wurtzite AlN (space group P63mc), (11-20) surface, 7.8 Å film by DFT (PBE) → specific surface energy 2.2 J m-2